According to r²SCAN, Ag14ZnAl (space group #38) has an Ag–Al nearest-neighbor distance of 2.80 Å, an Ag–Zn nearest-neighbor distance of 2.80 Å and a nearest-neighbour spacing d(Ag–Ag) of 2.85 Å.

At the r2SCAN+rVV10 level, Sr6RhBi2 (space group #189) shows a Sr–Rh nearest-neighbor distance of 3.20 Å and a Sr–Bi nearest-neighbor distance of 3.42 Å.

According to r2SCAN+U, CePaMoO6 (space group #163) has a Mo–O nearest-neighbor distance of 2.12 Å, a Pa–O nearest-neighbor distance of 2.18 Å and a Ce–O nearest-neighbor distance of 2.30 Å.

At the r²SCAN level, Ga2(HPO3)3 (space group #176) shows a H–P nearest-neighbor distance of 1.39 Å, a P–O nearest-neighbor distance of 1.51 Å and a Ga–O nearest-neighbor distance of 1.89 Å.

At the r²SCAN level, SrHf7O15 (space group #1) shows a Hf–O nearest-neighbor distance of 1.97 Å and a Sr–O nearest-neighbor distance of 2.39 Å.

At the r²SCAN level, La2Co4Ge3Sb (space group #99) shows a Co–Ge nearest-neighbor distance of 2.35 Å, a Co–Sb nearest-neighbor distance of 2.50 Å and a La–Co nearest-neighbor distance of 3.23 Å.

According to r²SCAN, Sr2Pt3AuIn4 (space group #115) has a Pt–In nearest-neighbor distance of 2.63 Å, an Au–In nearest-neighbor distance of 2.72 Å and a Sr–Pt nearest-neighbor distance of 3.45 Å.

At the r2SCAN+rVV10 level, KInAl2Cl8 (space group #148) shows an Al–Cl nearest-neighbor distance of 2.14 Å, an In–Cl nearest-neighbor distance of 3.28 Å and a K–Cl nearest-neighbor distance of 3.30 Å.

According to r2SCAN+rVV10, Ba12Pd5Ag (space group #12) has a Ba–Pd nearest-neighbor distance of 3.14 Å and a Ba–Ag nearest-neighbor distance of 3.30 Å.

According to r²SCAN, Y5RuCu4 (space group #123) has an Y–Ru nearest-neighbor distance of 2.94 Å and an Y–Cu nearest-neighbor distance of 2.98 Å.

At the r2SCAN+rVV10 level, KNpSn2Cl8 (space group P-1) shows a Sn–Cl nearest-neighbor distance of 2.53 Å, a Np–Cl nearest-neighbor distance of 2.74 Å and a K–Cl nearest-neighbor distance of 3.06 Å.

At the r2SCAN+rVV10 level, C10H6ClNO2 (space group #14) shows a C–H nearest-neighbor distance of 1.08 Å, a C–O nearest-neighbor distance of 1.22 Å, a C–N nearest-neighbor distance of 1.32 Å, a nearest-neighbour spacing d(C–C) of 1.36 Å and a C–Cl nearest-neighbor distance of 1.74 Å.

According to r²SCAN, Zn4Al (space group #87) has a nearest-neighbour spacing d(Zn–Zn) of 2.74 Å and a Zn–Al nearest-neighbor distance of 2.76 Å.

According to r²SCAN, Ba4SrPu3O12 (space group #229) has a Pu–O nearest-neighbor distance of 2.04 Å, a Sr–O nearest-neighbor distance of 2.37 Å and a Ba–O nearest-neighbor distance of 3.12 Å.

At the r²SCAN level, V7Au (space group #139) shows a nearest-neighbour spacing d(V–V) of 2.52 Å and a V–Au nearest-neighbor distance of 2.66 Å.

At the r²SCAN level, Pd3InSn2 (space group #63) shows a Pd–Sn nearest-neighbor distance of 2.73 Å and a Pd–In nearest-neighbor distance of 2.76 Å.

According to r2SCAN+rVV10, Rb3NpSb2Te6 (space group #12) has a Sb–Te nearest-neighbor distance of 3.10 Å, a Np–Te nearest-neighbor distance of 3.17 Å and a Rb–Te nearest-neighbor distance of 3.60 Å.

At the r²SCAN level, Ti2MnFeIr2Ga2 (space group #115) shows a Ti–Fe nearest-neighbor distance of 2.58 Å, a Ti–Ir nearest-neighbor distance of 2.58 Å, a Fe–Ga nearest-neighbor distance of 2.61 Å, an Ir–Ga nearest-neighbor distance of 2.61 Å and a Mn–Ga nearest-neighbor distance of 2.66 Å.

According to r2SCAN+rVV10, Ni3GaTe2 (space group #194) has a Ni–Ga nearest-neighbor distance of 2.27 Å and a Ni–Te nearest-neighbor distance of 2.50 Å.

At the r2SCAN+U level, BaCo2(PO4)2 (space group #148) shows a P–O nearest-neighbor distance of 1.51 Å, a Co–O nearest-neighbor distance of 2.08 Å and a Ba–O nearest-neighbor distance of 2.88 Å.

According to r²SCAN, Sr2MnPt4Ge3 (space group #115) has a Pt–Ge nearest-neighbor distance of 2.50 Å, a Mn–Pt nearest-neighbor distance of 2.57 Å and a Sr–Pt nearest-neighbor distance of 3.34 Å.

At the r2SCAN+U level, SrCo2(PO4)2·2H2O (space group #12) shows a H–O nearest-neighbor distance of 0.97 Å, a P–O nearest-neighbor distance of 1.52 Å, a Co–O nearest-neighbor distance of 2.08 Å and a Sr–O nearest-neighbor distance of 2.62 Å.

At the r2SCAN+rVV10 level, SrAgSnTe3 (space group #11) shows a nearest-neighbour spacing d(Ag–Ag) of 2.81 Å, an Ag–Te nearest-neighbor distance of 2.85 Å, a Sn–Te nearest-neighbor distance of 3.01 Å and a Sr–Te nearest-neighbor distance of 3.37 Å.

According to r²SCAN, Mg4GaSn3 (space group #25) has a Mg–Ga nearest-neighbor distance of 2.74 Å, a Ga–Sn nearest-neighbor distance of 2.82 Å and a Mg–Sn nearest-neighbor distance of 2.87 Å.